Simulation summary

r2SCAN meta-GGA predicts that a silicon dangling bond with three carbon back bonds near the interface between SiO2 and the polar surfaces of 4H-SiC (0.8 Å into the 4H-SiC from interface 1, the Si face, (0001), of 4H-SiC against SiO2, total charge +1, reaction: Si-H → H in one of that atom's back bonds) (remark: one path at one site in one model; an end point may not be fully relaxed; the path dips below its start; only H's modes are counted; the same calculation in HSE06 missed its lab check) has a zero-point energy correction to the forward activation energy, with hydrogen of -0.084 eV, a zero-point energy correction to the forward activation energy, with deuterium of -0.060 eV, a ΔZPE of the reverse barrier with hydrogen of -0.090 eV, a zero-point shift of the backward barrier, ²H of -0.064 eV, a ΔE_ZPE (reaction, H) of 0.006 eV and a reaction-energy shift from zero-point motion for ²H of 0.004 eV.
r2SCAN meta-GGA gives a Si dangling bond (backed by three C) near the interface of Al2O3 on 4H-SiC(0001) (0.8 Å into the 4H-SiC from interface 1, the Si face, (0001), of 4H-SiC against Al2O3, total charge 0, reaction: Si• + NH3 → Si-NH2 + H) (remark: one path at one site in one model; an end point may not be fully relaxed; more than one step, with one saddle converged; the path dips below its start; only H's modes are counted; not checked against measurements) a zero-point energy correction to the forward activation energy, with hydrogen of -0.228 eV, a zero-point energy correction to the forward activation energy, with deuterium of -0.161 eV, a ΔZPE of the reverse barrier with hydrogen of 0.055 eV, a zero-point shift of the backward barrier, ²H of 0.039 eV, a ΔE_ZPE (reaction, H) of -0.283 eV and a reaction-energy shift from zero-point motion for ²H of -0.200 eV.
r2SCAN meta-GGA gives a germanium dangling bond back-bonded to three germanium atoms near the interface of GeO2 with Ge(001) (0.9 Å into the Ge from interface 1, total charge 0, reaction: Ge-H + NH3 → Ge-NH2 + H2) (remark: one path at one site in one model; a route with other bond changes is lower; an end point may not be fully relaxed; only H's modes are counted; not checked against measurements) a zero-point energy correction to the forward activation energy, with hydrogen of -0.200 eV, a zero-point energy correction to the forward activation energy, with deuterium of -0.141 eV, a ΔZPE of the reverse barrier with hydrogen of -0.025 eV, a zero-point shift of the backward barrier, ²H of -0.018 eV, a ΔE_ZPE (reaction, H) of -0.174 eV and a reaction-energy shift from zero-point motion for ²H of -0.123 eV.
r2SCAN meta-GGA predicts that a near-interface Si DB (back bonds to 2 Si + 1 O) in HfO2/SiO2/Si(001) model 2 (0.5 Å into the Si from interface 1, the upper (001) face of Si against SiO2, total charge 0, reaction: Si• + HCl → Si-Cl + H) (remark: one path at one site in one model; only H's modes are counted, with one too many at the saddle; not checked against measurements) has a zero-point energy correction to the forward activation energy, with hydrogen of -0.150 eV, a zero-point energy correction to the forward activation energy, with deuterium of -0.106 eV, a ΔZPE of the reverse barrier with hydrogen of 0.015 eV, a zero-point shift of the backward barrier, ²H of 0.011 eV, a ΔE_ZPE (reaction, H) of -0.166 eV and a reaction-energy shift from zero-point motion for ²H of -0.117 eV.
r2SCAN meta-GGA gives a silicon dangling bond back-bonded to three silicon atoms near the interface of HfO2 with Si(001) (0.6 Å into the Si from interface 1, the upper (001) face of Si against HfO2, total charge 0, reaction: Si• + NH3 → Si-NH2 + H) (remark: one path at one site in one model; the bonds that change differ from those named; the released atom ends up bonded, not free; the products have a lower arrangement; only H's modes are counted; not checked against measurements) a zero-point energy correction to the forward activation energy, with hydrogen of -0.271 eV, a zero-point energy correction to the forward activation energy, with deuterium of -0.192 eV, a ΔZPE of the reverse barrier with hydrogen of -0.130 eV, a zero-point shift of the backward barrier, ²H of -0.092 eV, a ΔE_ZPE (reaction, H) of -0.141 eV and a reaction-energy shift from zero-point motion for ²H of -0.100 eV.
r2SCAN meta-GGA gives a Si dangling bond (backed by three O) near the interface of SiO2 on Si(001) (model 2) (2.6 Å into the amorphous SiO2 from interface 1, total charge +1, reaction: Si-H → bare Si + H on a nearby anion) (remark: one path at one site in one model; the products have a lower arrangement; only H's modes are counted, with one too many at the saddle; the same calculation in HSE06 missed its lab check) a zero-point energy correction to the forward activation energy, with hydrogen of -0.049 eV, a zero-point energy correction to the forward activation energy, with deuterium of -0.035 eV, a ΔZPE of the reverse barrier with hydrogen of -0.109 eV, a zero-point shift of the backward barrier, ²H of -0.077 eV, a ΔE_ZPE (reaction, H) of 0.060 eV and a reaction-energy shift from zero-point motion for ²H of 0.042 eV.
r2SCAN meta-GGA predicts that a normal Ga–O bond near the interface of SiO2 with the polar faces of GaN (0.0 Å into the GaN from interface 1, the Ga face, (0001), of GaN against SiO2, total charge 0, reaction: among the atoms of Ga-O + HF, a step that breaks Ga-O, Ga-F and O-H and forms Ga-F, Ga-O and O-H) (remark: one path at one site in one model; a more direct path may be much lower; may include a change elsewhere in the stack; only H's modes are counted, with one too many at the saddle; not checked against measurements) has a zero-point energy correction to the forward activation energy, with hydrogen of -0.019 eV, a zero-point energy correction to the forward activation energy, with deuterium of -0.014 eV, a ΔZPE of the reverse barrier with hydrogen of -0.019 eV, a zero-point shift of the backward barrier, ²H of -0.014 eV, a ΔE_ZPE (reaction, H) of 0.000 eV and a reaction-energy shift from zero-point motion for ²H of 0.000 eV.